Simulation summary

According to r2SCAN, SnInCu2S4 (space group I-42m) has an average QTAIM atomic volume of Cu of 14.5 Å³, an average QTAIM atomic volume of In of 19.2 Å³, an average QTAIM atomic volume of Sn of 23.3 Å³ and an average QTAIM atomic volume of S of 26.3 Å³. According to r2SCAN, CaPt2Sn2 (space group P4/nmm) has an average QTAIM atomic volume of Ca of 14.9 Å³, an average QTAIM atomic volume of Pt of 27.4 Å³ and an average QTAIM atomic volume of Sn of 21.0 Å³. According to r2SCAN, InVNb2 (space group P4/mmm) has an average QTAIM atomic volume of Nb of 18.1 Å³, an average QTAIM atomic volume of V of 12.8 Å³ and an average QTAIM atomic volume of In of 21.8 Å³. According to r2SCAN+rVV10, V4SnTe8 (space group F-43m) has an average QTAIM atomic volume of Sn of 26.2 Å³, an average QTAIM atomic volume of V of 12.2 Å³ and an average QTAIM atomic volume of Te of 35.6 Å³. At the r2SCAN level, VCr2Te4 (space group C2/m) shows an average QTAIM atomic volume of Cr of 12.6 Å³, an average QTAIM atomic volume of V of 12.7 Å³ and an average QTAIM atomic volume of Te of 34.4 Å³. At the r2SCAN level, MgNi2Al3 (space group P4/mmm) shows an average QTAIM atomic volume of Mg of 6.7 Å³, an average QTAIM atomic volume of Ni of 18.7 Å³ and an average QTAIM atomic volume of Al of 13.3 Å³. At the r2SCAN+U level, Li2BiPuO6 (space group R-3) shows an average QTAIM atomic volume of Li of 3.1 Å³, an average QTAIM atomic volume of Bi of 17.8 Å³, an average QTAIM atomic volume of Pu of 13.0 Å³ and an average QTAIM atomic volume of O of 15.3 Å³. According to r2SCAN, SnInNb4C2 (space group P-6m2) has an average QTAIM atomic volume of Nb of 14.2 Å³, an average QTAIM atomic volume of In of 23.5 Å³, an average QTAIM atomic volume of Sn of 23.7 Å³ and an average QTAIM atomic volume of C of 11.5 Å³. According to r2SCAN+rVV10, Ba2CaAs2 (space group P21/c) has an average QTAIM atomic volume of Ba of 31.8 Å³, an average QTAIM atomic volume of Ca of 15.2 Å³ and an average QTAIM atomic volume of As of 48.5 Å³. At the r2SCAN level, Ce3Tl (space group Pm-3m) shows an average QTAIM atomic volume of Ce of 27.0 Å³ and an average QTAIM atomic volume of Tl of 37.1 Å³. According to r2SCAN, rock-salt TmS has an average QTAIM atomic volume of Tm of 14.8 Å³ and an average QTAIM atomic volume of S of 24.7 Å³. At the r2SCAN level, SnGaAgSc (space group Pmmm) shows an average QTAIM atomic volume of Sc of 11.9 Å³, an average QTAIM atomic volume of Ag of 21.0 Å³, an average QTAIM atomic volume of Ga of 20.1 Å³ and an average QTAIM atomic volume of Sn of 24.8 Å³. At the r2SCAN level, Ba2Cu4USe6 (space group P21/c) shows an average QTAIM atomic volume of Ba of 27.0 Å³, an average QTAIM atomic volume of Cu of 13.6 Å³, an average QTAIM atomic volume of U of 20.3 Å³ and an average QTAIM atomic volume of Se of 29.9 Å³. At the r2SCAN level, In12PdSc4 (space group Im-3m) shows an average QTAIM atomic volume of Sc of 14.1 Å³, an average QTAIM atomic volume of Pd of 20.8 Å³ and an average QTAIM atomic volume of In of 25.7 Å³. According to r2SCAN+rVV10, YSbAs2 (space group Pm) has an average QTAIM atomic volume of Y of 16.0 Å³, an average QTAIM atomic volume of Sb of 25.5 Å³ and an average QTAIM atomic volume of As of 30.0 Å³. According to r2SCAN+rVV10, Nb5S2 (space group I4/mmm) has an average QTAIM atomic volume of Nb of 16.5 Å³ and an average QTAIM atomic volume of S of 18.8 Å³.